Simulation summary

Rh2Sc3 (P-3m1), (0001)-oriented surface, 16.6 Å thick by DFT-LDA (remark: doubtful: it includes the strain energy of another functional's geometry) -> γ_surf 1.15 J/m2
CdAl2Ga6Pd6 (R-3) by r2SCAN meta-GGA (remark: doubtful) -> near-Fermi-level density of states (DOS, window half-width ≈ 0.4 eV) 0.255 states/eV per atom